DFT results

r2SCAN run on MnYB(010) surface (Cmcm) finished: work function = 3.71 eV
r2SCAN run on Ta₂Ba₃O₇(001) surface (I4/mmm) finished: work function = 2.47 eV
r2SCAN+rVV10 run on Ga₉Pd₂Ca₃(001) surface (Immm) finished: work function = 3.45 eV
r2SCAN run on Ni₈GeSi₇(011) surface (P-1), no spin finished: work function = 4.66 eV
r2SCAN run on Ho5Tl4 (P63/mcm), (21-32) surface finished: work function = 3.57 eV
r2SCAN run on Mo₄W₅(301) surface (I4/mmm) finished: work function = 4.69 eV
r2SCAN+rVV10 run on SnHgSe(021) surface (Cmme) finished: work function = 4.14 eV
r2SCAN run on AlAu₃Cu₄(111) surface (P4/mmm) finished: work function = 4.76 eV
PBEsol run on Mg₄BaSi₃(113) surface (P4/mmm) finished: work function = 3.56 eV
r2SCAN run on Ca3AuN (Pnma), (001) surface finished: work function = 2.68 eV
r2SCAN+rVV10 run on SnGaY₂(012) surface (P2₁/m) finished: work function = 3.87 eV
r2SCAN run on Au₇Ag₃(510) surface (C2/m) finished: work function = 4.93 eV